Calculated properties

[HSE06 ΔSCF on r²SCAN geometries] amorphous phase of In-Ga-Zn-O with 1:2:1 cation stoichiometry, Zn atom (with a share of the trapped electrons; neighbours O at 1.94, 1.97 and 2.04 Å; nearest metal In at 2.66 Å; 1.74 Å from the defect) at an O vacancy (charge 0; the missing O was bonded to 2 In, 1 Ga and 1 Zn; nearest metals Zn at 1.7 Å, In at 2.1 Å, In at 2.1 Å, Ga at 2.5 Å and In at 3.3 Å) (remark: not checked against measurements; a learned potential made the glass): Zn 2p core-level binding energy shift relative to the Zn average in the defect-free film = -0.54 eV
[LAK ΔSCF on r²SCAN geometries] amorphous In-Ga-Zn oxide (In:Ga:Zn = 2:1:1), Zn atom (neighbours O at 1.98, 2.02, 2.06 and 2.19 Å; H at 1.85 Å; nearest metal Ga at 2.87 Å; 1.75 Å from the defect) at an O vacancy holding two H (charge 0; as two H on metals; the missing O was bonded to 1 In, 2 Ga and 1 Zn; nearest metals Ga at 1.7 Å, Zn at 1.8 Å, In at 2.2 Å, Ga at 3.1 Å and In at 3.7 Å) (remark: not checked against measurements; a learned potential made the glass): Zn 2p core-level binding energy shift relative to the Zn average in the defect-free film = 0.35 eV
[HSE06 ΔSCF on r²SCAN geometries] amorphous In-Zn oxide (In:Zn = 2:1), Zn atom (neighbours O at 1.96, 2.00 and 2.03 Å; H at 1.64 Å; nearest metal Zn at 2.92 Å; 1.64 Å from the defect) at two interstitial H from a split H2 (charge 0; as one H on metal and a hydroxyl; the metals nearest to either H are Zn at 1.6 Å, Zn at 1.7 Å, In at 2.6 Å, Zn at 2.6 Å and In at 2.6 Å) (remark: not checked against measurements; a learned potential made the glass): Zn 2p core-level binding energy shift relative to the Zn average in the defect-free film = 0.44 eV
[PBEsol ΔSCF on HSE06 geometries] amorphous HfO2 on amorphous InGaZn4O7, Zn atom (bonded to 4 O at 1.94 to 2.19 Å; 2.5 Å from the defect's centre; 1.1 Å into the amorphous InGaZn4O7 from the interface) at an O vacancy with added H (charge +3; 1.0 Å into the amorphous HfO2 from the interface) in a stack (remark: atoms' shifts narrowly missed their lab check; one small model of the interface; includes a wider rearrangement of the stack; atoms move off their sites; the passivant doesn't stay bonded at the defect): EB − ⟨EB⟩ for Zn 2p (average taken inside the amorphous InGaZn4O7 without the defect) = 0.53 eV, initial-state component of the Zn 2p binding-energy shift, referenced to the average peak position inside the pristine a-InGaZn4O7 = 0.49 eV, core-hole relaxation contribution to the Zn 2p chemical shift vs. the defect-free a-InGaZn4O7 interior average = 0.04 eV
[HSE06 ΔSCF on r²SCAN geometries] gallium zinc oxide (amorphous, 2 Ga per 1 Zn), Zn atom (with a share of the trapped electrons; neighbours O at 1.91, 2.00 and 2.35 Å; nearest metal Zn at 2.31 Å; 2.58 Å from the defect) at interstitial H (charge -1; as a hydroxyl; nearest metals Ga at 2.5 Å, Zn at 2.5 Å, Zn at 2.5 Å, Zn at 2.6 Å and Ga at 2.7 Å) (remark: not checked against measurements; a learned potential made the glass; metals trap two of the electrons; includes a lasting rearrangement of the glass; without the cell's charged background, about 0.2 eV higher per unit of positive charge): Zn 2p core-level binding energy shift relative to the Zn average in the defect-free film = -0.72 eV
[HSE06 ΔSCF on r²SCAN geometries] amorphous In-Ga-Zn oxide (In:Ga:Zn = 5:1:6), Zn atom (neighbours O at 1.99, 2.06 and 2.07 Å; H at 1.64 Å; nearest metal In at 2.90 Å; 1.64 Å from the defect) at an O vacancy with one H 2.7 Å away (charge -1; as H on metal; the missing O was bonded to 1 In, 1 Ga and 1 Zn; the metals nearest to the vacant site are Ga at 1.6 Å, Zn at 1.7 Å, In at 2.3 Å, Zn at 3.2 Å and Zn at 3.7 Å) (remark: not checked against measurements; a learned potential made the glass; it may ionize in a larger cell; metals trap two of the electrons, and in HSE06 such forms are almost never as stable as charge +1; without the cell's charged background, about 0.2 eV higher per unit of positive charge): Zn 2p core-level binding energy shift relative to the Zn average in the defect-free film = -0.20 eV
[r²SCAN ΔSCF] indium zinc oxide (amorphous, 1 In per 5 Zn), Zn atom (neighbours O at 1.89 and 1.89 Å; H at 1.60 Å; nearest metal Zn at 2.81 Å; 1.6 Å from the defect) at an O vacancy holding two H (charge 0; as two H on metals; the missing O was bonded to 2 In and 2 Zn; nearest metals Zn at 1.9 Å, In at 2.2 Å, In at 2.5 Å, Zn at 2.7 Å and Zn at 3.6 Å) (remark: not checked against measurements; a learned potential made the glass): Zn 2p core-level binding energy shift relative to the Zn average in the defect-free film = 0.96 eV
[LAK ΔSCF on r²SCAN geometries] gallium zinc oxide (amorphous, 1 Ga per 5 Zn), Zn atom (neighbours O at 1.90, 1.92, 2.00 and 2.19 Å; nearest metal Ga at 3.06 Å; 2.63 Å from the defect) at interstitial H (charge +1; as a hydroxyl; nearest metals Zn at 2.4 Å, Ga at 2.5 Å, Zn at 2.6 Å, Ga at 2.6 Å and Zn at 2.8 Å) (remark: not checked against measurements; a learned potential made the glass; without the cell's charged background, about 0.2 eV higher per unit of positive charge): Zn 2p core-level binding energy shift relative to the Zn average in the defect-free film = 0.48 eV